DFT results

β-Ga2O3 (C2/m), Co on Ga's site, octahedral Ga site, neutral, 1e20 defects/cm³ / r²SCAN + T-matrix and Boltzmann transport (remark: this method missed its lab check) / mean inverse phonon lifetime at 1.5 THz from the defect mass difference alone: 0.010 ns⁻¹ / mean inverse phonon lifetime at 2 THz from the defect mass difference alone: 0.038 ns⁻¹ / mean inverse phonon lifetime at 3 THz from the defect mass difference alone: 0.19 ns⁻¹ / mean inverse phonon lifetime at 4 THz from the defect mass difference alone: 1.5 ns⁻¹ / mean inverse phonon lifetime at 6 THz from the defect mass difference alone: 2.7 ns⁻¹
ZnInGaO₄ (indium gallium zinc oxide) (R3m), As atom occupying a Ga lattice site, ordered structure, +2 charge state, defect concentration 1×10²⁰ cm⁻³, electron-phonon scattering neglected / HSE06 (partly with r²SCAN force constants) + T-matrix and Boltzmann transport (remark: the same calculation in r2SCAN missed its lab check on dopants that give free carriers; the real, disordered material conducts heat much less well) / mean inverse phonon lifetime at 0.5 THz from the defect mass difference alone: 3e-05 ns⁻¹ / mean inverse phonon lifetime at 1 THz from the defect mass difference alone: 0.00047 ns⁻¹ / mean inverse phonon lifetime at 1.5 THz from the defect mass difference alone: 0.0025 ns⁻¹ / mean inverse phonon lifetime at 2 THz from the defect mass difference alone: 0.0077 ns⁻¹ / mean inverse phonon lifetime at 3 THz from the defect mass difference alone: 0.013 ns⁻¹ / mean inverse phonon lifetime at 4 THz from the defect mass difference alone: 0.13 ns⁻¹
AlN (aluminum nitride), Ge atom occupying an Al lattice site, N_defect = 1e20 cm^-3, charge state +1, free-carrier scattering omitted / PBEsol (partly with r²SCAN force constants) + T-matrix and Boltzmann transport (remark: the same calculation in r2SCAN missed its lab check on dopants that give free carriers) / mean inverse phonon lifetime at 2 THz from the defect mass difference alone: 0.46 ns⁻¹ / mean inverse phonon lifetime at 3 THz from the defect mass difference alone: 3.2 ns⁻¹ / mean inverse phonon lifetime at 4 THz from the defect mass difference alone: 17 ns⁻¹ / mean inverse phonon lifetime at 6 THz from the defect mass difference alone: 150 ns⁻¹ / mean inverse phonon lifetime at 8 THz from the defect mass difference alone: 59 ns⁻¹ / mean inverse phonon lifetime at 12 THz from the defect mass difference alone: 50 ns⁻¹
InN (indium nitride), P atom occupying a N lattice site, electrically neutral, 1x10^20 defects/cc / PBEsol (partly with r²SCAN force constants) + T-matrix and Boltzmann transport (remark: the same calculation in r2SCAN missed its lab check; the host's gap nearly or wholly closes in this functional) / mean inverse phonon lifetime at 0.5 THz from the defect mass difference alone: 0.00047 ns⁻¹ / mean inverse phonon lifetime at 1 THz from the defect mass difference alone: 0.0074 ns⁻¹ / mean inverse phonon lifetime at 1.5 THz from the defect mass difference alone: 0.038 ns⁻¹ / mean inverse phonon lifetime at 2 THz from the defect mass difference alone: 0.14 ns⁻¹ / mean inverse phonon lifetime at 3 THz from the defect mass difference alone: 0.68 ns⁻¹ / mean inverse phonon lifetime at 4 THz from the defect mass difference alone: 0.44 ns⁻¹
rutile tin dioxide (P4₂/mnm), H atom occupying an O lattice site, N_defect = 1e20 cm^-3, charge state +1, free-carrier scattering omitted / HSE06 (partly with r²SCAN force constants) + T-matrix and Boltzmann transport (remark: the same calculation in r2SCAN missed its lab check on dopants that give free carriers) / mean inverse phonon lifetime at 1.5 THz from the defect mass difference alone: 0.010 ns⁻¹ / mean inverse phonon lifetime at 2 THz from the defect mass difference alone: 0.030 ns⁻¹ / mean inverse phonon lifetime at 3 THz from the defect mass difference alone: 0.11 ns⁻¹ / mean inverse phonon lifetime at 4 THz from the defect mass difference alone: 0.38 ns⁻¹ / mean inverse phonon lifetime at 6 THz from the defect mass difference alone: 3.9 ns⁻¹ / mean inverse phonon lifetime at 8 THz from the defect mass difference alone: 12 ns⁻¹
AlAs (aluminum arsenide), Ge atom occupying an Al lattice site, N_defect = 1e20 cm^-3, charge state +1, free-carrier scattering omitted / HSE06 (partly with r²SCAN force constants) + T-matrix and Boltzmann transport (remark: the same calculation in r2SCAN missed its lab check on dopants that give free carriers) / mean inverse phonon lifetime at 0.5 THz from the defect mass difference alone: 0.0060 ns⁻¹ / mean inverse phonon lifetime at 1 THz from the defect mass difference alone: 0.12 ns⁻¹ / mean inverse phonon lifetime at 1.5 THz from the defect mass difference alone: 0.89 ns⁻¹ / mean inverse phonon lifetime at 2 THz from the defect mass difference alone: 5.9 ns⁻¹ / mean inverse phonon lifetime at 3 THz from the defect mass difference alone: 26 ns⁻¹ / mean inverse phonon lifetime at 4 THz from the defect mass difference alone: 15 ns⁻¹
ZnO (zinc oxide), C atom occupying a Zn lattice site, charge state +2, off-center C, free-carrier scattering neglected, defect concentration 1×10²⁰ cm⁻³ / PBEsol (partly with r²SCAN force constants) + T-matrix and Boltzmann transport (remark: the same calculation in r2SCAN missed its lab check on dopants that give free carriers; rough, as an atom is too loosely held to be harmonic) / mean inverse phonon lifetime at 1.5 THz from the defect mass difference alone: 0.53 ns⁻¹ / mean inverse phonon lifetime at 2 THz from the defect mass difference alone: 1.6 ns⁻¹ / mean inverse phonon lifetime at 3 THz from the defect mass difference alone: 13 ns⁻¹ / mean inverse phonon lifetime at 4 THz from the defect mass difference alone: 34 ns⁻¹
MgO (magnesium oxide), C atom occupying an O lattice site, q = +4, C relaxed off-site to a vacancy–interstitial-like geometry, no electron–phonon scattering, defect density 1e20 cm⁻³ / r²SCAN + T-matrix and Boltzmann transport (remark: this method missed its lab check on dopants that give free carriers) / mean inverse phonon lifetime at 2 THz from the defect mass difference alone: 0.0022 ns⁻¹ / mean inverse phonon lifetime at 3 THz from the defect mass difference alone: 0.010 ns⁻¹ / mean inverse phonon lifetime at 4 THz from the defect mass difference alone: 0.030 ns⁻¹ / mean inverse phonon lifetime at 6 THz from the defect mass difference alone: 0.12 ns⁻¹ / mean inverse phonon lifetime at 8 THz from the defect mass difference alone: 0.18 ns⁻¹ / mean inverse phonon lifetime at 12 THz from the defect mass difference alone: 8.1 ns⁻¹
3C-SiC (F-43m), Cl on C's site, charge +3, no free-carrier scattering, 1e20 defects/cm³ / r²SCAN + T-matrix and Boltzmann transport (remark: this method missed its lab check on dopants that give free carriers) / mean inverse phonon lifetime at 2 THz from the defect mass difference alone: 0.048 ns⁻¹ / mean inverse phonon lifetime at 3 THz from the defect mass difference alone: 0.27 ns⁻¹ / mean inverse phonon lifetime at 4 THz from the defect mass difference alone: 1.0 ns⁻¹ / mean inverse phonon lifetime at 6 THz from the defect mass difference alone: 8.7 ns⁻¹ / mean inverse phonon lifetime at 8 THz from the defect mass difference alone: 44 ns⁻¹ / mean inverse phonon lifetime at 12 THz from the defect mass difference alone: 22 ns⁻¹
cubic boron arsenide, Sb atom occupying a B lattice site, electrically neutral, 1x10^20 defects/cc / HSE06 (partly with r²SCAN force constants) + T-matrix and Boltzmann transport (remark: the same calculation in r2SCAN missed its lab check; rough, as its electronic state depends on the k-points; rough, as an atom is too loosely held to be harmonic; the force constants are rough) / mean inverse phonon lifetime at 1.5 THz from the defect mass difference alone: 0.60 ns⁻¹ / mean inverse phonon lifetime at 2 THz from the defect mass difference alone: 2.5 ns⁻¹ / mean inverse phonon lifetime at 3 THz from the defect mass difference alone: 35 ns⁻¹ / mean inverse phonon lifetime at 4 THz from the defect mass difference alone: 130 ns⁻¹ / mean inverse phonon lifetime at 6 THz from the defect mass difference alone: 37 ns⁻¹ / mean inverse phonon lifetime at 8 THz from the defect mass difference alone: 47 ns⁻¹
zinc-blende GaP (F-43m), Mg on Ga's site, charge -1, no free-carrier scattering, 1e20 defects/cm³ / r²SCAN + T-matrix and Boltzmann transport (remark: this method missed its lab check on dopants that give free carriers) / mean inverse phonon lifetime at 0.5 THz from the defect mass difference alone: 0.0038 ns⁻¹ / mean inverse phonon lifetime at 1 THz from the defect mass difference alone: 0.064 ns⁻¹ / mean inverse phonon lifetime at 1.5 THz from the defect mass difference alone: 0.35 ns⁻¹ / mean inverse phonon lifetime at 2 THz from the defect mass difference alone: 1.3 ns⁻¹ / mean inverse phonon lifetime at 3 THz from the defect mass difference alone: 12 ns⁻¹
monoclinic hafnium oxide, vanadium atom occupying a Hf lattice site, N_defect = 1e20 cm^-3, charge state +1, free-carrier scattering omitted / r²SCAN + T-matrix and Boltzmann transport (remark: this method missed its lab check on dopants that give free carriers; the host's anharmonic force constants fit less well than usual) / mean inverse phonon lifetime at 1.5 THz from the defect mass difference alone: 0.54 ns⁻¹ / mean inverse phonon lifetime at 2 THz from the defect mass difference alone: 1.7 ns⁻¹ / mean inverse phonon lifetime at 3 THz from the defect mass difference alone: 10 ns⁻¹ / mean inverse phonon lifetime at 4 THz from the defect mass difference alone: 34 ns⁻¹ / mean inverse phonon lifetime at 6 THz from the defect mass difference alone: 48 ns⁻¹ / mean inverse phonon lifetime at 8 THz from the defect mass difference alone: 28 ns⁻¹
monoclinic ZrO2 (P21/c), Sn on Zr's site, neutral, 1e20 defects/cm³ / PBEsol (partly with r²SCAN force constants) + T-matrix and Boltzmann transport (remark: the same calculation in r2SCAN missed its lab check; the host's anharmonic force constants fit less well than usual) / mean inverse phonon lifetime at 1.5 THz from the defect mass difference alone: 0.053 ns⁻¹ / mean inverse phonon lifetime at 2 THz from the defect mass difference alone: 0.19 ns⁻¹ / mean inverse phonon lifetime at 3 THz from the defect mass difference alone: 1.8 ns⁻¹ / mean inverse phonon lifetime at 4 THz from the defect mass difference alone: 6.1 ns⁻¹ / mean inverse phonon lifetime at 6 THz from the defect mass difference alone: 6.6 ns⁻¹ / mean inverse phonon lifetime at 8 THz from the defect mass difference alone: 7.7 ns⁻¹
Si (silicon), substitutional Zr atom, neutral, Zr relaxed off-center, defect concentration 1 × 10²⁰ cm⁻³ / r²SCAN + T-matrix and Boltzmann transport (remark: this method missed its lab check) / mean inverse phonon lifetime at 1 THz from the defect mass difference alone: 0.15 ns⁻¹ / mean inverse phonon lifetime at 1.5 THz from the defect mass difference alone: 0.95 ns⁻¹ / mean inverse phonon lifetime at 2 THz from the defect mass difference alone: 4.4 ns⁻¹ / mean inverse phonon lifetime at 3 THz from the defect mass difference alone: 120 ns⁻¹ / mean inverse phonon lifetime at 4 THz from the defect mass difference alone: 94 ns⁻¹ / mean inverse phonon lifetime at 6 THz from the defect mass difference alone: 50 ns⁻¹
GaAs (gallium arsenide), Pd atom occupying a Ga lattice site, N_defect = 1e20 cm^-3, charge state -1, free-carrier scattering omitted / HSE06 (partly with r²SCAN force constants) + T-matrix and Boltzmann transport (remark: the same calculation in r2SCAN missed its lab check on dopants that give free carriers; rough, as its electronic state depends on the k-points; rough, as an atom is too loosely held to be harmonic; the force constants are rough) / mean inverse phonon lifetime at 0.5 THz from the defect mass difference alone: 0.0030 ns⁻¹ / mean inverse phonon lifetime at 1 THz from the defect mass difference alone: 0.064 ns⁻¹ / mean inverse phonon lifetime at 1.5 THz from the defect mass difference alone: 0.61 ns⁻¹ / mean inverse phonon lifetime at 2 THz from the defect mass difference alone: 6.4 ns⁻¹ / mean inverse phonon lifetime at 3 THz from the defect mass difference alone: 7.1 ns⁻¹ / mean inverse phonon lifetime at 4 THz from the defect mass difference alone: 1.3 ns⁻¹
wurtzite GaN (P63mc), H on N's site, neutral, H relaxed off the site, like an interstitial beside a vacancy, 1e20 defects/cm³ / PBEsol (partly with r²SCAN force constants) + T-matrix and Boltzmann transport (remark: the same calculation in r2SCAN missed its lab check; from a small supercell, whose images affect the defect strongly) / mean inverse phonon lifetime at 1 THz from the defect mass difference alone: 0.0016 ns⁻¹ / mean inverse phonon lifetime at 1.5 THz from the defect mass difference alone: 0.0079 ns⁻¹ / mean inverse phonon lifetime at 2 THz from the defect mass difference alone: 0.024 ns⁻¹ / mean inverse phonon lifetime at 3 THz from the defect mass difference alone: 0.11 ns⁻¹ / mean inverse phonon lifetime at 4 THz from the defect mass difference alone: 0.42 ns⁻¹ / mean inverse phonon lifetime at 6 THz from the defect mass difference alone: 0.66 ns⁻¹